crystal; space group; case; functional; remark; result
RbKGe2H6; Pm; -; LAK; -; ΔHf -0.2 eV/atom
Zr5Te4; I4/m; (001) surface, 3.8 Å film; DFT-PBEsol; -; EA 3.7 eV
JBW-type silicon(IV) oxide; -; -; DFT-HSE06; -; "a-axis length 5.236 Å; lattice parameter b 7.497 Å; lattice constant c 8.087 Å"
Ta5Mn4Rh; P4/mmm; (110) surface, 8.5 Å film; DFT-r2SCAN; -; density of states within about 0.2 eV of the Fermi energy 0.695 states/eV per atom
Y2BiO2; I4/mmm; -; AM05; -; density of states within about 0.4 eV of the Fermi energy 0.123 states/eV per atom
Zr2TaC2; C2/c; -; DFT-r2SCAN; -; density of states within about 0.4 eV of the Fermi energy 0.367 states/eV per atom
Ta3W3Mo2; Amm2; neutral Mo_Ta (next to 2 Mo, 2 Ta and 4 W), 32-atom supercell, referenced to the pure elements; DFT-PBEsol; -; formation energy 0.0 eV
Mg2HgSe3; Cc; (010) surface, 6.4 Å film; DFT-PBEsol; -; EA 4.0 eV
CaLaAl2Si2; P-3m1; Hf_Ca, on 1 of 4 sublattice sites; DFT-r2SCAN; -; substitutional energy 0.8 eV
ScInGa2N4; C2/m; -; DFT-PBEsol; -; volume per atom 11 Å³ per atom
half-Heusler TiNiGe; -; -; DFT-HSE06; -; "GH 94.85 GPa; Hill Young's modulus EH 238.6 GPa; elastic tensor component C11 270.0 GPa; elastic tensor component C12 111.5 GPa; elastic tensor component C44 107.0 GPa; isotropic Poisson ratio (VRH) 0.258"
YS2; P-1; -; DFT-HSE06; -; volume per atom 23 Å³ per atom
molybdenum dioxydichloride; Cc; nanosheet, 1-layer; DFT (LDA); doubtful; orientationally averaged effective hole mass (harmonic average) 1.934 m0
LaGa2Al4; Cmmm; (100) surface, 6.3 Å thick; DFT-r2SCAN; -; surface formation energy 0.9 J/m2
TiTa5NiPt; Pmm2; -; DFT-HSE06; -; incompressibility 220 GPa
Rb2CoI4; P2_1/m; -; DFT-r2SCAN; -; "calculated largest spacing between adjacent energy levels near the Fermi level 1.760 eV; calculated E_LUMO − E_HOMO 1.760 eV"
VMo11; -; (001) film, about 13 Å thick ({110} on the underlying cubic axes), with W for the outermost Mo; SCAN+rVV10; doubtful; density of states within about 0.2 eV of the Fermi energy 0.655 states/eV per atom
CaZnIn4; Cmcm; (110) surface, 13.0 Å thick; DFT-PBEsol; -; surface formation energy 0.6 J/m2
Ba3ScTi2O9; P-3m1; Bi_Ti, on 1 of 4 sublattice sites; rMS-RPBEl; -; "density of states within about 0.4 eV of the Fermi energy 0.326 states/eV per atom; spin polarization near the Fermi level -28.26 %; net spin magnetic moment per cell 0.983 μ_B; largest on-site spin moment 0.172 μ_B"
YSc2Cu; Cmcm; neutral Cu_Sc, 32-atom supercell, referenced to the pure elements; DFT-r2SCAN; -; formation energy 0.6 eV
wurtzite-stannite Cu2HgSiS4; -; Ti_Hg, on 1 of 4 sublattice sites; PBEsol+DMFT; -; "largest long-lived d-shell local moment in the paramagnetic state 1.938 μ_B; maximum equal-time d-shell moment 2.140 μ_B"
Fe3PdPt3Ni2; Cm; -; DFT-r2SCAN; -; ΔHf -0.2 eV/atom
Mg3Ir2CuIn3; P-62m; (10-10) surface, 19.8 Å film; DFT-r2SCAN; -; work function Φ 4.2 eV
Sb4Te3; R-3m; Mg_Sb (6-fold site), on 1 of 16 sublattice sites; DFT-r2SCAN; -; "a-axis length 4.298 Å; lattice constant c 42.76 Å; ⟨d⟩ from the doped site to its 6 NNs 2.997 Å; ΔV/V (per-atom volumes) -1.902 %"